Computed values

- reaction Rh(C2H4)2(Cp)* → Rh(C2H4)2* + (Cp)* on Rh(111) precovered with 12.7 H per nm², 1.57 nm² cell: harmonic transition-state theory on RPBE//rev-vdW-DF2 (remark: DFT didn't follow the whole path; the saddle is mainly another motion than the bond's breaking; may be too fast, as any rise to the separated fragments isn't counted; the reactant is unbound in this method, so this means little) log10 of the forward rate constant in s⁻¹ at 200 °C 6.3, log10 of the forward rate constant in s⁻¹ at 300 °C 7.4, log10 of the forward rate constant in s⁻¹ at 400 °C 8.1
- reaction CH$_{2}$N(C)CH$_{2}$* → CH$_{2}$NC* + CH$_{2}$* on Ni-terminated δ-Ni$_{2}$Si(100) (axes b < a < c): harmonic transition-state theory on rev-vdW-DF2 (remark: this method missed its lab check on barriers) log10 of the forward rate constant in s⁻¹ at 200 °C 2.3, log10 of the forward rate constant in s⁻¹ at 300 °C 4.4, log10 of the forward rate constant in s⁻¹ at 400 °C 5.9, log₁₀(k_−1/s⁻¹), reverse step, per site with θ = 1 for each reacting adsorbate, T = 300 °C 0.1